First-principles data

AlCrGeO₆ [P4₂nm] by r2SCAN+U -> nearest neighbours (Cr–O) 1.86 Å, nearest neighbours (Al–O) 1.88 Å, nearest neighbours (Ge–O) 1.88 Å
La₅Ga₂Sn₂ [Cmce] by r²SCAN -> nearest neighbours (Ga–Ga) 2.65 Å, nearest neighbours (La–Sn) 3.27 Å, nearest neighbours (La–Ga) 3.32 Å